crystal & space group & functional & R(450 nm) [%] & R(550 nm) [%] & R(633 nm) [%] & R(650 nm) [%] \\
\hline
Mg$_{2}$HfIn$_{4}$ & Cmmm, orthorhombic & r2SCAN & 59 & 58 & 61 & 62 \\
Rh3Te2 & Cmcm & r2SCAN & 55 & 51 & 54 & 55 \\
NbCu$_{2}$Zn & P4/mmm, tetragonal & r2SCAN & 51 & 47 & 58 & 60 \\
Mg2Zn2Ga & Immm & r2SCAN & 74 & 69 & 74 & 73 \\
MgRhB & P6$_{2}$22, hexagonal & r2SCAN & 46 & 52 & 50 & 50 \\
Th$_{2}$RuB$_{10}$ & Pbam, orthorhombic & r2SCAN & 38 & 35 & 38 & 38 \\
SrBi(BO$_{3}$)$_{2}$ & C2/c, monoclinic & r2SCAN & 13 & 14 & 11 & 9 \\
CrNi$_{4}$Cu & P4/mmm, tetragonal & r2SCAN & 62 & 61 & 65 & 66 \\
Mg4In4Ga & I4/mmm & r2SCAN & 89 & 88 & 88 & 88 \\
SrPdP & P6$_{3}$/mmc, hexagonal & r2SCAN & 43 & 50 & 51 & 50 \\
ZrAgB & P-3m1, trigonal & r2SCAN & 47 & 50 & 62 & 64 \\
MgRuSn & P4/nmm & r2SCAN & 41 & 48 & 52 & 53 \\
Y$_{3}$Pt$_{2}$Si$_{4}$ & C2/m, monoclinic & r2SCAN & 34 & 45 & 53 & 53 \\
Ta$_{2}$VIr & P4$_{2}$/mmc, tetragonal & r2SCAN & 63 & 65 & 64 & 64 \\
ScGa$_{2}$Al$_{6}$ & C2/m, monoclinic & r2SCAN & 79 & 77 & 76 & 76 \\
Hf$_{2}$GeC & P6$_{3}$/mmc, hexagonal & r2SCAN & 51 & 51 & 51 & 51 \\
TiTa4Nb & P-3m1 & r2SCAN & 44 & 39 & 57 & 62 \\
YAg6Al4 & P-6m2 & r2SCAN & 54 & 61 & 60 & 60 \\
YMg$_{3}$Cu$_{8}$ & R3m, rhombohedral & r2SCAN & 53 & 69 & 72 & 73 \\
Y$_{2}$Cu$_{2}$Bi & P4/mbm, tetragonal & r2SCAN & 50 & 52 & 52 & 53 \\
YScIrCu & F-43m, cubic & r2SCAN & 37 & 46 & 45 & 46 \\
Ta$_{2}$Ir$_{2}$In & P4/mbm, tetragonal & r2SCAN & 56 & 55 & 55 & 55 \\
La$_{2}$Rh$_{4}$Ge$_{3}$Bi & P-4m2, tetragonal & r2SCAN & 44 & 45 & 51 & 53 \\
Mg2Pd8Sb & Immm & r2SCAN & 52 & 57 & 62 & 62 \\